Computed values

Within DFT-LDA, parallel-stacked bilayer WSe2 in AbA AbA registry (out-of-plane pressure of 8 GPa, stacking labeled bottom to top, anions in uppercase) (remark: not checked against measurements) is found to have an enthalpy relative to AbA BcB stacking of 359.87 meV per unit cell and a perpendicular distance between facing atomic planes of neighbouring layers of 3.219 Å.

a parallel bilayer of H-MoTe2 midway between AbA BcB and AbA CaC stacking (out-of-plane pressure of 8 GPa, stacking labeled bottom to top, anions in uppercase) was studied in DFT-LDA (remark: not checked against measurements), where its enthalpy relative to AbA BcB stacking equals 104.22 meV per unit cell and its perpendicular distance between facing atomic planes of neighbouring layers equals 2.934 Å.